Task: estimate the rev-vdW-DF2 result for the elementary step cyclo[CH₂CH₂CH₂CH₂CH]* → cyclo[CH₂CH₂CH₂CHCH]* + H* on η2-phase CuAl(001) with mixed Al/Cu termination (lattice setting b < c < a) (remark: not checked against measurements).
Answer: reaction energy (each species adsorbed separately) 0.16 eV

Task: estimate the r²SCAN+rVV10 result for the reaction RuCp2 → C10H9Ru* + H* (dissociative adsorption) on uncovered Pt(111) surface (surface supercell of 1.07 nm²) (remark: this method missed its lab check on barriers; a barrierless path may exist; a higher saddle may lie on the way; a lower path may exist; its electronic state is in doubt; the saddle covers only a later part of the step; the saddle covers only part of the step).
Answer: reverse barrier 0.46 eV

Q: What does LAK on r²SCAN geometries give for an In atom (bonded to 5 O; 3.65 Å from the defect) at two interstitial H from a split H2 (charge 0; as one H on metal and a hydroxyl; the metals nearest to either H are In at 1.7 Å, In at 2.7 Å, In at 2.8 Å, In at 2.9 Å and In at 3.2 Å) in non-crystalline In₂O₃ (remark: such values missed their lab check, which had only other elements; a learned potential made the glass; includes a lasting rearrangement of the glass)?
A: The quadrupole coupling C_Q of ¹¹⁵In is -96 MHz.

Q: What does DFT-r2SCAN give for an additional Ar atom in a-Ta₄N₅ (averaged over cells, excluding ZPE) (remark: not checked against measurements; a cell of the glass isn't fully settled; the settled glass's own saddles weren't calculated, which makes the barrier unsure; leaves out a cell with no converged saddle; for H in metallic glasses such barriers are mostly above the measured ones; a learned potential made the glass)?
A: The activation energy of permeation (per atom, from Ar gas) is 7.95 eV.

Task: estimate the r²SCAN+rVV10//rev-vdW-DF2 result for the reaction Mo((CH3)3CN)2(N(CH3)2)2* → Mo(CH3C(CH2)(CH3)N)((CH3)3CN)(N(CH3)2)2* + H* on Si-terminated tetragonal MoSi2(112) precovered with 3.6 I per nm² (A = 1.65 nm²) (remark: the same calculation in rev-vdW-DF2 missed its lab check on clean surfaces' barriers; the barrier may be too high, as the path starts above the reactants' lowest state).
Answer: activation barrier from the adsorbed reactant 2.09 eV

Q: What does DFT-HSE06 give for Sc on Hf's site next to Ti on Hf's site in monoclinic HfO2 (P21/c) (charge 0, spin 1/2, about C1 symmetry, nucleus: Sc with 7 O at 2.12 to 2.32 Å, part of the defect, 2.19 Å from the atom with the most spin) (remark: transition-metal guests' couplings missed their lab check; a lower, rearranged state exists)?
A: The isotropic ⁴⁵Sc hyperfine coupling a is -12.3 MHz and the axial ⁴⁵Sc hyperfine coupling b (A∥ = a + 2b) is 0.47 MHz.

Q: What does DFT-r2SCAN give for the recoil ejection of Ga from the surface of GaAs(100)-(2×2), ending in As-S pairs (kick along the outward normal to the Ga atom, which has 3 Ga-As and 1 Ga-S bonds to the surface and lies 1.50 Å below the highest atom, 1.28 nm² cell at 0 K)?
A: The mean length of its Ga-As bonds to the surface (before the kick) is 2.48 Å, the length of its Ga-S bond to the surface (before the kick) is 2.44 Å, the Bader charge of the kicked Ga (before the kick) is 0.77 e, the mean Bader charge of the As bonded to it (before the kick) is -0.51 e and the mean Bader charge of the S bonded to it (before the kick) is -0.76 e.

Task: estimate the r²SCAN on HSE06 geometries result for Ag on Zn's site next to N on O's site in wurtzite ZnO (P63mc) (charge +3, spin 1/2, about Cs symmetry, nucleus: Zn with 3 O at 1.89 to 1.93 Å, 2.82 Å from the atom with the most spin, mean of 2 alike) (remark: the isotropic part lacks core polarization).
Answer: isotropic ⁶⁷Zn hyperfine coupling a 4.63 MHz and axial ⁶⁷Zn hyperfine coupling b (A∥ = a + 2b) 1.15 MHz

Task: estimate the r²SCAN+rVV10 result for a surface C atom (bonded to 3 Si, and to C of the adsorbate; level with the adsorbate-free surface's top heavy atom) beside reacted InMe3 (split into CH3In (on C and Si), CH3 (on Si) and CH3 (on C)) on unterminated 4H-SiC(11-20) surface (coverage = 0.93/nm2) (remark: other products may be lower).
Answer: shortest bond length C-Si 1.88 Å, longest bond length C-Si 1.90 Å and bond length C-C (to the adsorbate) 1.54 Å

Task: estimate the r²SCAN with HSE06 band edges result for a chlorine-for-antimony substitution in ordered AlSb₀.₁₂₅As₀.₈₇₅ (No. 216) (atomically ordered alloy) (remark: a charge may not be stable).
Answer: transition level above valence band (+2/+1) 1.26 eV, transition level below conduction band (+2/+1) 0.40 eV, transition level above valence band (+1/0) 1.42 eV and transition level below conduction band (+1/0) 0.23 eV

Q: What does HSE06//r²SCAN+rVV10 give for the removal of one surface atom as SrBr2(g) on bare tetragonal SrTiO₃(001), SrO-ended, after 5.0 O per nm² were each replaced by 2 Br (cell area 1.21 nm²) (remark: not checked against measurements; a rebuilt layer, which a real surface needn't reach; an upper bound)?
A: The removal energy (at the easiest site found, with any ligands taken from the surface) is 2.57 eV.

Task: estimate the r²SCAN on HSE06 geometries result for an indium-for-gallium substitution adjacent to a calcium-for-gallium substitution in wurtzite GaN (charge +1, spin 1, about Cs symmetry, nucleus: Ga with 4 N at 1.93 to 1.95 Å, 4.67 Å from the atom with the most spin, mean of 2 alike).
Answer: net spin on the atom (in its Voronoi cell) 0.002 electrons

Q: What does harmonic transition-state theory on rev-vdW-DF2 give for the reaction SiH3CH3* → CH3* + SiH3* on Si-terminated IrSi(011) (axes b < a < c) precovered with 5.1 F per nm² (1.57 nm² cell) (remark: this method missed its lab check on clean surfaces' barriers; the barrier may be too high, as the path starts above the reactants' lowest state; the surface itself rearranges; the layer rearranges into a higher form than its reference, and a lower one may exist)?
A: The log10 of the backward rate constant in s⁻¹ (300 °C, per site at unit coverages) is -18.4 and the log10 of the reaction probability per collision from the gas (300 °C, if the layer doesn't block it) is -23.6.

Q: What does r²SCAN+rVV10 give for the band of the torsion of OH2 bonded to La (mixed with the torsion of OH bonded to Si; one mode per cell) at the reacting site before the step La-O-H* + HfCl4 → La-O-HfCl3* + HCl (earlier: LaCp3 binds at O-H and loses Cp as CpH, then H2O replaces the grafted group's Cp with OH, releasing CpH (twice)) on OH-terminated α-cristobalite SiO₂(101) with 4.9 single Si-OH groups per nm² (simulation cell of 1.6 nm²) (remark: such values missed their lab check in r2SCAN+rVV10; other bonds also changed, which the equation doesn't show; less sure, as it couples to atoms that were held)?
A: The harmonic wavenumber is 423 cm-1 and the harmonic wavenumber with D in place of H is 312 cm-1.

Task: estimate the DFT-r2SCAN result for AlRu (No. 221) ([210] tensile deformation with full transverse and shear relaxation).
Answer: true tensile stress (at 1% tensile strain) 2.73 GPa, true tensile stress (at 2.5% tensile strain) 6.60 GPa, true tensile stress (at 5% tensile strain) 12.4 GPa, true tensile stress (at 7.5% tensile strain) 17.5 GPa, true tensile stress (at 10% tensile strain) 21.9 GPa and true tensile stress (at 12.5% tensile strain) 25.6 GPa

Task: estimate the RPBE + harmonic transition-state theory on rescaled rev-vdW-DF2 geometries and vibrations result for inward diffusion of H at the TiN(100) surface (1.4 H atoms per nm², from the lowest-energy site up to 2.15 Å below the surface to the lowest-energy site 2.15–4.3 Å below it, without tunneling) (remark: not checked against measurements).
Answer: log10 of the rate constant in s⁻¹ (200 °C) 1.9, log10 of the rate constant in s⁻¹ (300 °C) 3.9 and log10 of the rate constant in s⁻¹ (400 °C) 5.3